{"formula": "Mn2Pd6Ag", "sg": "C2/m", "xc": "GGA-PBEsol", "remark": "not the ground state", "net magnetic moment [μB per atom]": 1.04}
{"formula": "CeKSe4", "sg": "P4/nbm, tetragonal", "xc": "HSE", "net magnetic moment [μB per atom]": 0.17}
{"formula": "inverse Heusler GaCoMn2(1 1 0) surface", "sg": "F-43m, cubic", "case": "8.0 Å film", "xc": "N12", "remark": "doubtful", "net magnetic moment [μB per atom]": 1.08}
{"formula": "AlFeCr2(1 1 0) surface", "sg": "F-43m, cubic", "case": "6.0 Å film", "xc": "GGA-PBEsol", "remark": "doubtful", "net magnetic moment [μB per atom]": 0.49}
{"formula": "VSCl", "sg": "C2/m", "case": "sheet, 1 layer", "xc": "r²SCAN", "net magnetic moment [μB per atom]": 0.67}
{"formula": "fluorite-type NpH2(1 1 1) surface", "case": "5.9 Å film", "xc": "PBEsol+SOC", "remark": "not the ground state; doubtful: differences from other cells or methods may come from unequal k-meshes, smearings or other settings", "net magnetic moment [μB per atom]": 1.28}
{"formula": "In3PtPd2Ti3", "sg": "P-62m, hexagonal", "xc": "HSE", "net magnetic moment [μB per atom]": 0.29}
{"formula": "YCuMnTe3", "sg": "Cmcm", "xc": "LDA", "net magnetic moment [μB per atom]": 0.80}